Simulation summary

With Boltzmann equation in PET-MAD, on a structure that the potential relaxed and DFT didn't, we obtain for Rb4Al3Ti3O12Br (P-43n, cubic) (temperature: 300) a ratio of coherences' conductivity κ_C to total lattice thermal conductivity at room temperature (Boltzmann equation, machine-learned force field) of 39 %, a fractional four-phonon scattering rate Γ_4/Γ_tot of heat-carrying phonons at room temperature from the Boltzmann transport equation (BTE) using an ML interatomic potential of 8 % and a MLIP-BTE mean free path Λ_50 at 50% thermal conductivity accumulation at room temperature of 3.1 nm.

With Boltzmann equation in PET-MAD, on a structure that the potential relaxed and DFT didn't, we obtain for SrZnPt2O6 (C2/m, monoclinic) (temperature: 300) a ratio of coherences' conductivity κ_C to total lattice thermal conductivity at room temperature (Boltzmann equation, machine-learned force field) of 2 %, a fractional four-phonon scattering rate Γ_4/Γ_tot of heat-carrying phonons at room temperature from the Boltzmann transport equation (BTE) using an ML interatomic potential of 5 % and a MLIP-BTE mean free path Λ_50 at 50% thermal conductivity accumulation at room temperature of 38.3 nm.

Calculations on CaRh2SnO6 (C2/m, monoclinic) (temperature: 300) with Boltzmann equation in PET-MAD, on a structure that the potential relaxed and DFT didn't yield a ratio of coherences' conductivity κ_C to total lattice thermal conductivity at room temperature (Boltzmann equation, machine-learned force field) of 2 %, a fractional four-phonon scattering rate Γ_4/Γ_tot of heat-carrying phonons at room temperature from the Boltzmann transport equation (BTE) using an ML interatomic potential of 5 % and a MLIP-BTE mean free path Λ_50 at 50% thermal conductivity accumulation at room temperature of 52.5 nm.

Calculations on LuSF (P4/nmm) (temperature: 300) with Boltzmann equation in PET-MAD, on a structure that the potential relaxed and DFT didn't yield a ratio of coherences' conductivity κ_C to total lattice thermal conductivity at room temperature (Boltzmann equation, machine-learned force field) of 5 %, a fractional four-phonon scattering rate Γ_4/Γ_tot of heat-carrying phonons at room temperature from the Boltzmann transport equation (BTE) using an ML interatomic potential of 6 % and a MLIP-BTE mean free path Λ_50 at 50% thermal conductivity accumulation at room temperature of 16.0 nm.